Calculated properties

Calculations on Mg4TeSe2S (I-42m, No. 121) with r2SCAN yield a shear modulus of 17 GPa and a Young's modulus of 46 GPa.
With r2SCAN, we obtain for Li3Zn2SbO6 (C2/m, No. 12) a bulk modulus K of 115 GPa.
With HSE06, we obtain for the praseodymium erbium sulfide PrEr3S6 (P21/m, No. 11) a formation enthalpy of -2.34 eV/atom.
With r2SCAN, we obtain for the tantalum nickel carbide Ta4Ni2C (Fd-3m, No. 227) a formation enthalpy of -0.47 eV/atom.
Calculations on the Ho-Co-Al compound HoCoAl2 (Cmcm, No. 63) with r2SCAN yield a volume of 17.3 A^3/atom.
Calculations on the lithium calcium iron nitride LiCaFeN2 (C2/m, No. 12) with r2SCAN yield a maximum local magnetic moment of 1.78 μ_B, a net magnetization of 0.00 T and a ferromagnetic stabilization energy relative to the lowest competing magnetic order of -259 meV per magnetic atom.
Calculations on Sc4SeS3 (Cmmm, No. 65) with r2SCAN yield a volume of 18.4 A^3/atom.
Calculations on the zirconium sulfide Zr3S4 (Cmmm, No. 65) with r²SCAN, harmonic yield a lowest optical phonon frequency ω_opt(Γ) in r2SCAN (< 0 if imaginary) of -123 cm-1, a highest zone-centre mode frequency from r²SCAN, neglecting LO–TO splitting of 376 cm-1, a r2SCAN minimum phonon frequency ω_min over cell-doubling modes (< 0 if imaginary) of -100 cm-1, a softest unstable phonon frequency calculated with the r2SCAN functional (negative, or 0 if there is none) of -123 cm-1 and a r²SCAN maximum phonon frequency ω_max of 376 cm-1.
With r2SCAN, we obtain for CsSrH3 (Pm-3m) a volume of 23.0 A^3/atom.
Calculations on auricupride (Cu3Au) with r2SCAN yield a net spin moment of 0.00 μB/atom.
With r²SCAN+U+rVV10, we obtain for Tl2Ni(H2P2O7)2·2H2O (P-1) a formation enthalpy of -1.75 eV/atom.
With GW (G0W0@HSE06), we obtain for Zn2GeSiN4 (P21, No. 4) a theoretical energy gap of 4.74 eV.
With r²SCAN+U, we obtain for CaFeO(AsO4) (P-1, No. 2) a shear modulus of 52 GPa and a Young's modulus of 134 GPa.
With r2SCAN, we obtain for the (0001) surface of Fe6CoGe (R3m) an E_surf of 2.06 J/m2.
Calculations on the Cu-Ga compound Cu2Ga (P63/mmc, No. 194) with r2SCAN yield a formation enthalpy of -0.07 eV/atom.
With r²SCAN+U, we obtain for the lithium chromium oxide Li2CrO4 (R-3, No. 148) a formation enthalpy of -2.08 eV/atom. Experimentally, it has a formation enthalpy of -331.9 kcal/mol (298 K).
With r2SCAN, we obtain for a (11-20)-oriented surface of Hf-Ni-Ga compound Hf6NiGa2 (P-62m, No. 189) (spin polarisation off) an E_surf of 1.98 J/m2.
With r²SCAN+U, we obtain for rutile TiO2 (P42/mnm, No. 136) a formation enthalpy of -3.29 eV/atom. In the lab, it shows a formation enthalpy of -218 kcal/mol, or -3.151 eV/atom (rutile, 298 K).
With r²SCAN+rVV10, we obtain for rock-salt PbSe (Fm-3m, No. 225) a formation enthalpy of -0.67 eV/atom. When it is measured, the formation enthalpy is -25.1 kcal/mol (298 K, hot-zone calorimetry).
With the RPA on the spins' coupling (on r²SCAN+U's orbitals), we obtain for Li4Al3Cr3Sb2O16 (Cm) a RPA energy gain of ferromagnetic over antiparallel alignment of -18 meV per magnetic atom.
With r²SCAN+rVV10, we obtain for In8Bi7Sb (F-43m) a formation enthalpy of -0.06 eV/atom.
Calculations on the Fe-Ni compound Fe4Ni (I4/m, No. 87) (transition: Curie) with r²SCAN linear response yield a MFA Curie temperature from linear-response Jij of 2420 K, a Weiss temperature from linear-response exchange parameters of 2420 K, a spin-wave bandwidth (linear response) of 726 meV and a spin-wave stiffness D from linear response of 470 meV Å².
With r2SCAN, we obtain for Ta2Co21B6 (Fm-3m) a shear modulus of 111 GPa and a Young's modulus of 288 GPa.
Calculations on the Fe-Ni compound Fe5Ni2 (C2/m, No. 12) with PBEsol yield a theoretical energy gap of 0.00 eV.